Computed values

formula & case & functional & remark & Mo 3d5/2 core-level binding energy relative to EF (calibrated against one experimental peak) [eV] & binding energy offset of the molybdenum 3d5/2 photoemission peak from the substrate's own peak [eV] & initial-state contribution to the substrate-referenced molybdenum 3d5/2 binding-energy shift [eV] & final-state component of the Mo 3d5/2 CLS (referenced to the substrate line) [eV] \\
\hline
adsorbate-free Mo (110) facet & surface Mo atom (bonded to 10 Mo, and to In of the adsorbate; level with the adsorbate-free surface's top heavy atom; one of 3 alike) beside reacted InCl3 (split into In (on Mo) and 3 × Cl (on Mo)), surface concentration Γ = 0.89 nm⁻² & r2SCAN ΔSCF on r2SCAN+rVV10 geometries & its lab check passed, but had no case like this; other products may be lower & 227.57 & -0.32 & -0.25 & -0.07 \\